Q: What does hybrid DFT (HSE06) give for an oxygen divacancy (V_O–V_O) in monoclinic HfO2 (charge -1, spin 1/2, on the O site with 4 Hf at a mean 2.20 Å and the O site with 4 Hf at a mean 2.20 Å, about Ci symmetry, nucleus: Hf with 6 O at 2.04 to 2.26 Å, 3.32 Å from the atom with the most spin, mean of 2 alike) (remark: hardly checked against measurements for such a metal; the orbital term is left out, and may be large; the isotropic part lacks core polarization)?
A: The principal ¹⁷⁷Hf hyperfine value (smallest in size) is -7.33 MHz, the principal ¹⁷⁷Hf hyperfine value (middle in size) is -14.5 MHz and the principal ¹⁷⁷Hf hyperfine value (largest in size) is -17.4 MHz.

Task: estimate the hybrid DFT (HSE06) result for interstitial N (N_i) in ordered Hf0.5Zr0.5O2 (space group Pc, monoclinic) (polar orthorhombic phase, Hf and Zr in alternate (001) planes, charge 0, spin 1/2, about C1 symmetry, nucleus: Hf with 6 O at 2.06 to 2.24 Å and 1 N at 2.11 Å, 2.11 Å from the atom with the most spin) (remark: the isotropic part lacks core polarization).
Answer: principal ¹⁷⁷Hf hyperfine value (smallest in size) -0.30 MHz, principal ¹⁷⁷Hf hyperfine value (middle in size) 1.05 MHz and principal ¹⁷⁷Hf hyperfine value (largest in size) 6.66 MHz

Q: What does hybrid DFT (HSE06) give for a pair made of O-site N and a vacancy on the O sublattice (N_O–V_O) in zircon-type HfSiO4 (charge +2, spin 1/2, about Cs symmetry, nucleus: Hf with 6 O at 2.00 to 2.21 Å and 1 N at 2.26 Å, 2.26 Å from the atom with the most spin) (remark: the isotropic part lacks core polarization)?
A: The principal ¹⁷⁷Hf hyperfine value (smallest in size) is -17.9 MHz, the principal ¹⁷⁷Hf hyperfine value (middle in size) is -18.5 MHz and the principal ¹⁷⁷Hf hyperfine value (largest in size) is -21.0 MHz.

Q: What does hybrid DFT (HSE06) give for Al-site Hf (Hf_Al) in alpha-Al2O3 (space group R-3c, rhombohedral) (charge 0, spin 1/2, about C3 symmetry, nucleus: Hf with 6 O at 2.02 to 2.17 Å, part of the defect and with the most spin) (remark: hardly checked against measurements for such a metal; the orbital term is left out, and may be large; the isotropic part lacks core polarization)?
A: The principal ¹⁷⁷Hf hyperfine value (smallest in size) is 62.5 MHz, the principal ¹⁷⁷Hf hyperfine value (middle in size) is 62.5 MHz and the principal ¹⁷⁷Hf hyperfine value (largest in size) is 118 MHz.

Task: estimate the hybrid DFT (HSE06) result for interstitial Hf (Hf_i) in Si-I (charge +1, spin 3/2, about Td symmetry, nucleus: Hf with 10 Si at 2.51 to 2.80 Å, part of the defect and with the most spin) (remark: hardly checked against measurements for such a metal; the orbital term is left out, and may be large; the isotropic part lacks core polarization).
Answer: principal ¹⁷⁷Hf hyperfine value (smallest in size) -4.80 MHz, principal ¹⁷⁷Hf hyperfine value (middle in size) -4.80 MHz and principal ¹⁷⁷Hf hyperfine value (largest in size) -4.80 MHz